Simulation summary

| crystal | symmetry | case | theory | high-frequency dielectric constant ε_∞ used in the AMSET calculation |
|---|---|---|---|---|
| Pt2NaSe3 | P63mc, hexagonal | - | perturbation theory (r2SCAN) | 11.1 |
| Zn2HgMg2Se5 | I-4m2, tetragonal | - | perturbation theory (r2SCAN) | 6.0 |
| GaAg2BS4 | I-4, tetragonal | temperature: 600, bands: hse06, carriers: electrons, doping: 19 | perturbation theory (r2SCAN) | 6.7 |
| Ga4SnSb2Te | I-42m | - | perturbation theory (r2SCAN) | 15.7 |
| GaCu2BSe4 | I-4, tetragonal | - | perturbation theory (r2SCAN) | 9.0 |
| InLa3Te6 | Cmc21, orthorhombic | - | perturbation theory (r2SCAN) | 8.5 |
| CeBa3Se7 | Imm2, orthorhombic | - | perturbation theory (r2SCAN) | 7.2 |
| chalcopyrite silver thioaluminate | - | - | perturbation theory (r2SCAN) | 5.3 |
| In4Te3 (tetraindium tritelluride) | Pnnm, orthorhombic | - | perturbation theory (r2SCAN) | 17.0 |
| Mg2K2Si2O7 | P-31m, trigonal | - | perturbation theory (r2SCAN) | 2.8 |
| TlSe-type thallium indium selenide | - | - | perturbation theory (r2SCAN) | 8.4 |
| Zn3MgTe4 | I-42m, tetragonal | temperature: 300, bands: hse06, carriers: electrons, doping: 18 | perturbation theory (r2SCAN) | 7.0 |
| Cd3HgS4 | Pmn21, orthorhombic | - | perturbation theory (r2SCAN) | 6.1 |
| chalcopyrite CdSiSb2 | - | - | perturbation theory (r2SCAN) | 14.6 |
| ScBi3Se6 | P21/m, monoclinic | - | perturbation theory (r2SCAN) | 13.6 |
| Sr3SbBr3 | Pm-3m, cubic | - | perturbation theory (r2SCAN) | 4.3 |